First-principles data

At the HSE level, Mg_Al in theta-Al2O3 (charge +1, spin 1, on the Al site with 6 O at a mean 1.93 Å, about Cs symmetry, nucleus: O with 2 Al at 1.73 Å and 1 Mg at 1.94 Å, 2.82 Å from the atom with the most spin) shows an oxygen-17 hyperfine interaction tensor eigenvalue closest to zero of 0.51 MHz, an intermediate-magnitude principal value of the ¹⁷O hyperfine tensor of -2.09 MHz, a ¹⁷O HFC principal value Aii (greatest in magnitude) of -11.0 MHz and an A_iso^core(¹⁷O) of 3.68 MHz. According to HSE, a nearest-neighbor B_Si–Ti_Hf pair in HfSiO4 (I4_1/amd) (charge 0, spin 1/2, about Cs symmetry, nucleus: O with 1 Si at 1.64 Å, 1 Ti at 2.02 Å and 1 Hf at 2.31 Å, 2.84 Å from the atom with the most spin, mean of 2 alike) (remark: a lower, rearranged state exists) has an oxygen-17 hyperfine interaction tensor eigenvalue closest to zero of -0.63 MHz, an intermediate-magnitude principal value of the ¹⁷O hyperfine tensor of -0.93 MHz, a ¹⁷O HFC principal value Aii (greatest in magnitude) of -9.85 MHz and an A_iso^core(¹⁷O) of 2.34 MHz. At the HSE level, Ca_Y in C-type Y2O3 (charge 0, spin 1/2, on the Y site with 6 O at a mean 2.28 Å, about C1 symmetry, nucleus: O with 3 Y at 2.30 to 2.53 Å and 1 Ca at 2.52 Å, with the most spin) (remark: a lower, rearranged state exists) shows an oxygen-17 hyperfine interaction tensor eigenvalue closest to zero of 79.2 MHz, an intermediate-magnitude principal value of the ¹⁷O hyperfine tensor of 80.4 MHz, a ¹⁷O HFC principal value Aii (greatest in magnitude) of -268 MHz and an A_iso^core(¹⁷O) of 98.7 MHz. According to HSE, a nearest-neighbor Ge_Zr–Si_Zr pair in monoclinic ZrO2 (P2_1/c) (charge -1, spin 1/2, about C1 symmetry, nucleus: O with 1 Ge at 1.87 Å and 2 Zr at 2.09 to 2.13 Å, 1.87 Å from the atom with the most spin) (remark: this charge is never the stable one) has an oxygen-17 hyperfine interaction tensor eigenvalue closest to zero of -8.86 MHz, an intermediate-magnitude principal value of the ¹⁷O hyperfine tensor of -9.13 MHz, a ¹⁷O HFC principal value Aii (greatest in magnitude) of -38.3 MHz and an A_iso^core(¹⁷O) of 7.67 MHz.